Simulation summary

When SrRu2S6 (space group P-31m, trigonal) is calculated with GGA-PBEsol, the lowest ω_opt(Γ) (< 0 if imaginary) is -97.34 cm⁻¹, the reflectance R at λ = 589 nm is 42.20 %, the refractive index n (λ = 589 nm) is 3.448, the extinction coefficient k at 589 nm is 2.020, the refractive index n (λ = 193 nm) is 1.962 and the extinction coefficient k at 193 nm is 1.514.
We ran GGA-PBEsol on InScB2N4 (space group P3m1, trigonal) and found that its lowest ω_opt(Γ) (< 0 if imaginary) is -57.23 cm⁻¹, its onset energy of strong light absorption (abs. coeff. 10/μm) is 2.774 eV, its reflectance R at λ = 589 nm is 24.53 %, its refractive index n (λ = 589 nm) is 2.960, its extinction coefficient k at 589 nm is 0.079 and its refractive index n (λ = 193 nm) is 2.370.